DFT results

Task: estimate the r2SCAN meta-GGA result for La4Mg (#87).
Answer: states at the Fermi level per eV per atom of its element (La 5d) 1.20 and states at the Fermi level per eV per atom of its element (La 4f) 0.11

Task: estimate the r2SCAN meta-GGA result for Rh3B2 (#167).
Answer: states at the Fermi level per eV per atom of its element (Rh 4d) 0.52 and states at the Fermi level per eV per atom of its element (B 2p) 0.11

Q: What does r2SCAN meta-GGA give for Mn2AlC (P63/mmc)?
A: The states at the Fermi level per eV per atom of its element (Mn 3d) is 0.54, the states at the Fermi level per eV per atom of its element (Al 3p) is 0.11 and the states at the Fermi level per eV per atom of its element (C 2p) is 0.034.

Task: estimate the r2SCAN meta-GGA result for Y3AgAl3Ge2 (P-62m).
Answer: states at the Fermi level per eV per atom of its element (Y 4d) 0.60, states at the Fermi level per eV per atom of its element (Ag 4d) 0.11, states at the Fermi level per eV per atom of its element (Al 3p) 0.22, states at the Fermi level per eV per atom of its element (Ge 4s) 0.027 and states at the Fermi level per eV per atom of its element (Ge 4p) 0.24

Task: estimate the r2SCAN meta-GGA result for Zr2Rh5As (Pbam).
Answer: states at the Fermi level per eV per atom of its element (Zr 4d) 0.011, states at the Fermi level per eV per atom of its element (Rh 4d) 0.065, states at the Fermi level per eV per atom of its element (As 4s) 0.002 and states at the Fermi level per eV per atom of its element (As 4p) 0.016

Q: What does r2SCAN meta-GGA give for Ag2Au3Ge (#65)?
A: The states at the Fermi level per eV per atom of its element (Ag 4d) is 0.048, the states at the Fermi level per eV per atom of its element (Au 5d) is 0.088, the states at the Fermi level per eV per atom of its element (Ge 4s) is 0.14 and the states at the Fermi level per eV per atom of its element (Ge 4p) is 0.42.

Task: estimate the r2SCAN meta-GGA result for CuNbS3 (#63).
Answer: states at the Fermi level per eV per atom of its element (Cu 3d) 0.059, states at the Fermi level per eV per atom of its element (Nb 4d) 0.15 and states at the Fermi level per eV per atom of its element (S 3p) 0.040

Q: What does r2SCAN meta-GGA give for ScTi5Fe6 (#71)?
A: The states at the Fermi level per eV per atom of its element (Sc 3d) is 0.082, the states at the Fermi level per eV per atom of its element (Ti 3d) is 0.12 and the states at the Fermi level per eV per atom of its element (Fe 3d) is 0.14.

Task: estimate the r2SCAN meta-GGA result for Ba3In2GeSi (#44).
Answer: states at the Fermi level per eV per atom of its element (Ba 5d) 0.51, states at the Fermi level per eV per atom of its element (In 5s) 0.037, states at the Fermi level per eV per atom of its element (In 5p) 0.27, states at the Fermi level per eV per atom of its element (Ge 4s) 0.006, states at the Fermi level per eV per atom of its element (Ge 4p) 0.19 and states at the Fermi level per eV per atom of its element (Si 3p) 0.19

Task: estimate the r2SCAN+rVV10 result for Y8Ge3Te5 (#166).
Answer: states at the Fermi level per eV per atom of its element (Y 4d) 0.42, states at the Fermi level per eV per atom of its element (Ge 4s) 0.002, states at the Fermi level per eV per atom of its element (Ge 4p) 0.081, states at the Fermi level per eV per atom of its element (Te 5s) 0.002 and states at the Fermi level per eV per atom of its element (Te 5p) 0.056

Q: What does r2SCAN meta-GGA give for La2CoNi3Sb4 (#115)?
A: The states at the Fermi level per eV per atom of its element (La 5d) is 0.33, the states at the Fermi level per eV per atom of its element (La 4f) is 0.075, the states at the Fermi level per eV per atom of its element (Co 3d) is 0.28, the states at the Fermi level per eV per atom of its element (Ni 3d) is 0.32, the states at the Fermi level per eV per atom of its element (Sb 5s) is 0.025 and the states at the Fermi level per eV per atom of its element (Sb 5p) is 0.20.

Q: What does r2SCAN meta-GGA give for CaCo2SiC (#63)?
A: The states at the Fermi level per eV per atom of its element (Ca 3d) is 0.23, the states at the Fermi level per eV per atom of its element (Co 3d) is 0.65, the states at the Fermi level per eV per atom of its element (Si 3p) is 0.20 and the states at the Fermi level per eV per atom of its element (C 2p) is 0.27.

Task: estimate the r2SCAN meta-GGA result for MnAlGe (Pnma).
Answer: states at the Fermi level per eV per atom of its element (Mn 3d) 0.62, states at the Fermi level per eV per atom of its element (Al 3p) 0.17, states at the Fermi level per eV per atom of its element (Ge 4s) 0.042 and states at the Fermi level per eV per atom of its element (Ge 4p) 0.16

Q: What does r2SCAN meta-GGA give for TaPt12Al3 (#123)?
A: The states at the Fermi level per eV per atom of its element (Ta 5d) is 0.11, the states at the Fermi level per eV per atom of its element (Pt 5d) is 0.54 and the states at the Fermi level per eV per atom of its element (Al 3p) is 0.062.

Task: estimate the r2SCAN meta-GGA result for La6RuPdPt2 (#146).
Answer: states at the Fermi level per eV per atom of its element (La 5d) 0.84, states at the Fermi level per eV per atom of its element (La 4f) 0.086, states at the Fermi level per eV per atom of its element (Ru 4d) 0.24, states at the Fermi level per eV per atom of its element (Pd 4d) 0.11 and states at the Fermi level per eV per atom of its element (Pt 5d) 0.11

Task: estimate the r2SCAN+rVV10 result for In3BiSe (P21/m).
Answer: states at the Fermi level per eV per atom of its element (In 5s) 0.006, states at the Fermi level per eV per atom of its element (In 5p) 0.005, states at the Fermi level per eV per atom of its element (Bi 6s) 0.001, states at the Fermi level per eV per atom of its element (Bi 6p) 0.021 and states at the Fermi level per eV per atom of its element (Se 4p) 0.006

Q: What does r2SCAN meta-GGA give for Mg3Fe2Ga (Fd-3m)?
A: The states at the Fermi level per eV per atom of its element (Fe 3d) is 0.56, the states at the Fermi level per eV per atom of its element (Ga 4s) is 0.034 and the states at the Fermi level per eV per atom of its element (Ga 4p) is 0.36.

Q: What does r2SCAN meta-GGA give for Co4PdS8 (C2/m)?
A: The states at the Fermi level per eV per atom of its element (Co 3d) is 0.35, the states at the Fermi level per eV per atom of its element (Pd 4d) is 0.11 and the states at the Fermi level per eV per atom of its element (S 3p) is 0.20.

Q: What does r2SCAN meta-GGA give for MnIr3 (Pm-3m)?
A: The states at the Fermi level per eV per atom of its element (Mn 3d) is 0.59 and the states at the Fermi level per eV per atom of its element (Ir 5d) is 0.97.

Q: What does r2SCAN meta-GGA give for Hf2NiPd3 (P4mm)?
A: The states at the Fermi level per eV per atom of its element (Hf 5d) is 0.90, the states at the Fermi level per eV per atom of its element (Ni 3d) is 0.49 and the states at the Fermi level per eV per atom of its element (Pd 4d) is 0.17.

Q: What does r2SCAN meta-GGA give for BaAg2In9 (#191)?
A: The states at the Fermi level per eV per atom of its element (Ba 5d) is 0.52, the states at the Fermi level per eV per atom of its element (Ag 4d) is 0.091, the states at the Fermi level per eV per atom of its element (In 5s) is 0.16 and the states at the Fermi level per eV per atom of its element (In 5p) is 0.36.

Task: estimate the r2SCAN meta-GGA result for CoNiPt4 (#123).
Answer: states at the Fermi level per eV per atom of its element (Co 3d) 1.22, states at the Fermi level per eV per atom of its element (Ni 3d) 1.05 and states at the Fermi level per eV per atom of its element (Pt 5d) 0.50

Task: estimate the r2SCAN meta-GGA result for TaMo4Si3 (#140).
Answer: states at the Fermi level per eV per atom of its element (Ta 5d) 0.56, states at the Fermi level per eV per atom of its element (Mo 4d) 0.91 and states at the Fermi level per eV per atom of its element (Si 3p) 0.074

Q: What does r2SCAN meta-GGA give for Ti4CoN2 (#63)?
A: The states at the Fermi level per eV per atom of its element (Ti 3d) is 0.51, the states at the Fermi level per eV per atom of its element (Co 3d) is 0.57 and the states at the Fermi level per eV per atom of its element (N 2p) is 0.054.

Q: What does r2SCAN meta-GGA give for Ca2Pd5Si3 (Ibam)?
A: The states at the Fermi level per eV per atom of its element (Ca 3d) is 0.29, the states at the Fermi level per eV per atom of its element (Pd 4d) is 0.22 and the states at the Fermi level per eV per atom of its element (Si 3p) is 0.47.

Task: estimate the r2SCAN meta-GGA result for Ta3Mo2Pd (#123).
Answer: states at the Fermi level per eV per atom of its element (Ta 5d) 0.73, states at the Fermi level per eV per atom of its element (Mo 4d) 0.51 and states at the Fermi level per eV per atom of its element (Pd 4d) 0.38

Q: What does r2SCAN meta-GGA give for Sc2CuAl (#123)?
A: The states at the Fermi level per eV per atom of its element (Sc 3d) is 0.89, the states at the Fermi level per eV per atom of its element (Cu 3d) is 0.14 and the states at the Fermi level per eV per atom of its element (Al 3p) is 0.26.

Task: estimate the r2SCAN meta-GGA result for Ca2Ir2Sb (#15).
Answer: states at the Fermi level per eV per atom of its element (Ca 3d) 0.14, states at the Fermi level per eV per atom of its element (Ir 5d) 0.58, states at the Fermi level per eV per atom of its element (Sb 5s) 0.035 and states at the Fermi level per eV per atom of its element (Sb 5p) 0.28

Q: What does r2SCAN meta-GGA give for LaCuIn6 (#123)?
A: The states at the Fermi level per eV per atom of its element (La 5d) is 0.40, the states at the Fermi level per eV per atom of its element (La 4f) is 0.22, the states at the Fermi level per eV per atom of its element (Cu 3d) is 0.035, the states at the Fermi level per eV per atom of its element (In 5s) is 0.063 and the states at the Fermi level per eV per atom of its element (In 5p) is 0.19.

Q: What does r2SCAN meta-GGA give for Ca2CrPt4Ge3 (P-4m2)?
A: The states at the Fermi level per eV per atom of its element (Ca 3d) is 0.26, the states at the Fermi level per eV per atom of its element (Cr 3d) is 0.37, the states at the Fermi level per eV per atom of its element (Pt 5d) is 0.46, the states at the Fermi level per eV per atom of its element (Ge 4s) is 0.034 and the states at the Fermi level per eV per atom of its element (Ge 4p) is 0.50.

Q: What does r2SCAN meta-GGA give for YPdGa2Al (#119)?
A: The states at the Fermi level per eV per atom of its element (Y 4d) is 0.77, the states at the Fermi level per eV per atom of its element (Pd 4d) is 0.23, the states at the Fermi level per eV per atom of its element (Ga 4s) is 0.025, the states at the Fermi level per eV per atom of its element (Ga 4p) is 0.34 and the states at the Fermi level per eV per atom of its element (Al 3p) is 0.19.

Task: estimate the r2SCAN meta-GGA result for BaSr5Ga4 (C2/m).
Answer: states at the Fermi level per eV per atom of its element (Ba 5d) 0.61, states at the Fermi level per eV per atom of its element (Sr 4d) 0.54, states at the Fermi level per eV per atom of its element (Ga 4s) 0.031 and states at the Fermi level per eV per atom of its element (Ga 4p) 0.74